C22H24O16Sm2 (space group P-1); r²SCAN+rVV10 (remark: 4f levels left out); area-normalized exfoliation energy: 22.6 meV Å⁻²; exfoliation energy: 24 meV/atom; interlayer binding energy without relaxation of the isolated layer: 37.8 meV Å⁻²; ionisation energy I of the free-standing layer: 6.45 eV; electron affinity of the monolayer: 2.47 eV
monoclinic LaPSe4 (space group P21/m, #11); r²SCAN+rVV10; area-normalized exfoliation energy: 14.6 meV Å⁻²; exfoliation energy: 57 meV/atom; ionisation energy I of the free-standing layer: 6.29 eV; electron affinity of the monolayer: 4.42 eV; layer thickness z_max − z_min from atomic coordinates: 5.82 Å
orthorhombic PtTaS5 (space group Cmcm, #63); r²SCAN+rVV10; area-normalized exfoliation energy: 19.3 meV Å⁻²; exfoliation energy: 63 meV/atom; monolayer density of states at the Fermi level: 0.16 per eV per atom; single-layer work function Φ: 6.24 eV; layer thickness z_max − z_min from atomic coordinates: 3.62 Å
monoclinic InGeS3 (space group C2/m, #12); r²SCAN+rVV10; area-normalized exfoliation energy: 17.6 meV Å⁻²; exfoliation energy: 39 meV/atom; ionisation energy I of the free-standing layer: 5.89 eV; electron affinity of the monolayer: 4.67 eV
monoclinic TiZr2Te6 (space group C2/m, #12); r²SCAN+rVV10; area-normalized exfoliation energy: 21.5 meV Å⁻²; exfoliation energy: 96 meV/atom; exfoliation energy for a more favorable stacking order: 21.8 meV Å⁻²; monolayer density of states at the Fermi level: 0.32 per eV per atom; single-layer work function Φ: 4.98 eV
TiCl3 (space group P31); r²SCAN+U+rVV10; area-normalized exfoliation energy: 11.6 meV Å⁻²; exfoliation energy: 48 meV/atom; ionisation energy I of the free-standing layer: 6.71 eV; electron affinity of the monolayer: 4.78 eV
trigonal Sc3OCl7 (space group P3m1, #156); r²SCAN+rVV10; area-normalized exfoliation energy: 11.7 meV Å⁻²; exfoliation energy: 46 meV/atom; electrostatic potential step across the monolayer: 0.15 eV; layer thickness z_max − z_min from atomic coordinates: 2.86 Å
monoclinic C12H16Br2N2Na2O7S2 (space group C2, #5); r²SCAN+rVV10; area-normalized exfoliation energy: 11.5 meV Å⁻²; exfoliation energy: 9 meV/atom; ionisation energy I of the free-standing layer: 5.17 eV; electron affinity of the monolayer: 1.60 eV
rhombohedral Ga2S3 (space group R-3m, #166); r²SCAN+rVV10; area-normalized exfoliation energy: 17.9 meV Å⁻²; exfoliation energy: 39 meV/atom; ionisation energy I of the free-standing layer: 6.88 eV; electron affinity of the monolayer: 6.03 eV
orthorhombic Zn2TeO3Cl2 (space group Pccn, #56); r²SCAN+rVV10; area-normalized exfoliation energy: 20.0 meV Å⁻²; exfoliation energy: 49 meV/atom; ionisation energy I of the free-standing layer: 7.46 eV; electron affinity of the monolayer: 3.46 eV
monoclinic SnCoSe3 (space group P21/m, #11); r²SCAN+rVV10; area-normalized exfoliation energy: 21.7 meV Å⁻²; exfoliation energy: 52 meV/atom; monolayer density of states at the Fermi level: 0.32 per eV per atom; single-layer work function Φ: 5.37 eV; layer thickness z_max − z_min from atomic coordinates: 6.11 Å
monoclinic SnPtTe4 (space group P2/m, #10); r²SCAN+rVV10; area-normalized exfoliation energy: 23.9 meV Å⁻²; exfoliation energy: 116 meV/atom; exfoliation energy for a more favorable stacking order: 24.6 meV Å⁻²
monoclinic GdAt2Br (space group C2/m, #12); r²SCAN+rVV10; area-normalized exfoliation energy: 10.4 meV Å⁻²; exfoliation energy: 64 meV/atom; exfoliation energy for a more favorable stacking order: 11.0 meV Å⁻²; ionisation energy I of the free-standing layer: 6.44 eV
orthorhombic TeSeO4 (space group Pmmn, #59); r²SCAN+rVV10; area-normalized exfoliation energy: 29.5 meV Å⁻²; exfoliation energy: 111 meV/atom; ionisation energy I of the free-standing layer: 6.83 eV; electron affinity of the monolayer: 2.73 eV
monoclinic Li3TeO4H (space group P21/m, #11); r²SCAN+rVV10; area-normalized exfoliation energy: 20.0 meV Å⁻²; exfoliation energy: 38 meV/atom; ionisation energy I of the free-standing layer: 5.51 eV
triclinic C8H10Cd2N4O10S (space group P-1, #2); r²SCAN+rVV10; area-normalized exfoliation energy: 48.2 meV Å⁻²; exfoliation energy: 59 meV/atom; interlayer binding energy without relaxation of the isolated layer: 59.7 meV Å⁻²; electrostatic potential step across the monolayer: 0.26 eV
monoclinic V2O9Se2 (space group P21/c, #14); r²SCAN+rVV10; area-normalized exfoliation energy: 23.5 meV Å⁻²; exfoliation energy: 56 meV/atom; ionisation energy I of the free-standing layer: 7.86 eV; electron affinity of the monolayer: 5.51 eV; layer thickness z_max − z_min from atomic coordinates: 4.26 Å
orthorhombic SnS (space group Cmcm, #63); r²SCAN+rVV10; area-normalized exfoliation energy: 12.7 meV Å⁻²; exfoliation energy: 67 meV/atom; exfoliation energy for a more favorable stacking order: 24.0 meV Å⁻²
BaCaNi (space group P21/m); r²SCAN+rVV10; area-normalized exfoliation energy: 41.6 meV Å⁻²; exfoliation energy: 175 meV/atom; monolayer density of states at the Fermi level: 0.67 per eV per atom; single-layer work function Φ: 2.46 eV; net magnetic moment of the monolayer: 0.08 μB per formula unit
orthorhombic ordered InTe0.75Se0.25 (space group Pmn21, #31); r²SCAN+rVV10; area-normalized exfoliation energy: 12.0 meV Å⁻²; exfoliation energy: 45 meV/atom; exfoliation energy for a more favorable stacking order: 22.5 meV Å⁻²
monoclinic AlS (space group C2/m, #12); r²SCAN+rVV10; area-normalized exfoliation energy: 13.9 meV Å⁻²; exfoliation energy: 44 meV/atom; ionisation energy I of the free-standing layer: 5.26 eV; electron affinity of the monolayer: 3.22 eV
Sn2As2Se5 (space group P-3m1); r²SCAN+rVV10; area-normalized exfoliation energy: 20.5 meV Å⁻²; exfoliation energy: 31 meV/atom; ionisation energy I of the free-standing layer: 5.04 eV
trigonal Y2CI2 (space group P-3m1, #164); r²SCAN+rVV10; area-normalized exfoliation energy: 16.4 meV Å⁻²; exfoliation energy: 42 meV/atom; ionisation energy I of the free-standing layer: 5.36 eV
tetragonal SrSbTe2F (space group P4/nmm, #129); r²SCAN+rVV10; area-normalized exfoliation energy: 28.8 meV Å⁻²; exfoliation energy: 53 meV/atom; single-layer work function Φ: 4.87 eV; layer thickness z_max − z_min from atomic coordinates: 12.30 Å; monolayer strain on release from the crystal: -0.3 %
orthorhombic NbCoSe4 (space group Pmn21, #31); r²SCAN+rVV10; area-normalized exfoliation energy: 22.6 meV Å⁻²; exfoliation energy: 76 meV/atom; monolayer density of states at the Fermi level: 0.16 per eV per atom; energy overlap between the valence and conduction bands of a single layer: 0.14 eV; single-layer work function Φ: 5.34 eV
monoclinic MoCl3 (space group C2/m, #12); r²SCAN+U+rVV10; area-normalized exfoliation energy: 12.8 meV Å⁻²; exfoliation energy: 53 meV/atom; ionisation energy I of the free-standing layer: 7.55 eV; electron affinity of the monolayer: 3.61 eV
triclinic PtB2S4O16 (space group P-1, #2); r²SCAN+rVV10; area-normalized exfoliation energy: 13.5 meV Å⁻²; exfoliation energy: 32 meV/atom; ionisation energy I of the free-standing layer: 7.91 eV
orthorhombic RuBaSi (space group Cmcm, #63); r²SCAN+rVV10; area-normalized exfoliation energy: 26.5 meV Å⁻²; exfoliation energy: 80 meV/atom; exfoliation energy for a more favorable stacking order: 29.0 meV Å⁻²; monolayer density of states at the Fermi level: 0.38 per eV per atom; single-layer work function Φ: 2.47 eV
rhombohedral MoTeS (space group R3m, #160); r²SCAN+rVV10; area-normalized exfoliation energy: 28.1 meV Å⁻²; exfoliation energy: 91 meV/atom; exfoliation energy for a more favorable stacking order: 29.0 meV Å⁻²; electrostatic potential step across the monolayer: 1.51 eV
monoclinic OsBr2Cl6 (space group P21/c, #14); r²SCAN+rVV10; area-normalized exfoliation energy: 10.2 meV Å⁻²; exfoliation energy: 48 meV/atom; exfoliation energy for a more favorable stacking order: 12.3 meV Å⁻²; ionisation energy I of the free-standing layer: 6.72 eV
monoclinic Cu3Se2O6F2 (space group C2/m, #12); r²SCAN+rVV10; area-normalized exfoliation energy: 23.3 meV Å⁻²; exfoliation energy: 48 meV/atom; interlayer binding energy without relaxation of the isolated layer: 35.8 meV Å⁻²; ionisation energy I of the free-standing layer: 5.53 eV
monoclinic C8H11FeO5 (space group P21/m, #11); r²SCAN+rVV10; area-normalized exfoliation energy: 17.4 meV Å⁻²; exfoliation energy: 20 meV/atom; ionisation energy I of the free-standing layer: 5.40 eV; electron affinity of the monolayer: 3.72 eV